bare Si(001)-(2×1) surface, biaxial strain −1.5%, reaction SiH4(g) → SiH3* + H* (dissociative adsorption) at the two atoms of one dimer (bare Si and bare Si), 2.29 nm² supercell / r2SCAN+rVV10 (remark: this method missed its lab check on barriers) / activation barrier from the adsorbed state: 0.26 eV / apparent barrier referenced to separated reactants: -0.15 eV / E_a,rev: 2.09 eV
amorphous SiO2 with 4.1 Si-CH3 per nm², etch step (*O)2Si(CH3)2 + H2O(g) → (*O)Si(CH3)2(OH) + *OH (H2O breaking the Si-O back bond), at the Si that starts bonded to O at 1.64, O at 1.65, C at 1.84 and C at 1.85 Å, whose 1.64 Å bond breaks, 1.45 nm² cell / HSE06-D3(BJ)//r2SCAN+rVV10 with a CCSD(T) cluster correction (remark: r2SCAN+rVV10 missed its lab check on barriers; a higher saddle may lie on the way; may include the release of crowding strain; one patch of a glass that a learned potential made; one site of one small amorphous model) / energy barrier from the adsorbed reactants to the transition state: 1.69 eV / ΔE‡ measured from the separated reactants: 1.30 eV / E_a,rev: 1.58 eV
Si3N4 (amorphous, surface NH2: 4.3 nm⁻², surface NH: 4.3 nm⁻²), etch step (*N)3SiF + HF(g) → (*N)2SiF2 + *NH (HF breaking the Si-N back bond), Si center, neighbors before reaction F (1.60 Å), N (1.73 Å), N (1.76 Å) and N (1.78 Å), scission of the 1.78 Å bond, 1.16 nm² cell / RPBE//r2SCAN+rVV10 (remark: r2SCAN+rVV10 missed its lab check on barriers; its edge-sharing tetrahedra may be unusually reactive; one patch of a glass that a learned potential made; one site of one small amorphous model; the surface is metastable, as it has a lower form) / energy barrier from the adsorbed reactants to the transition state: 1.35 eV / ΔE‡ measured from the separated reactants: 0.92 eV / E_a,rev: 2.49 eV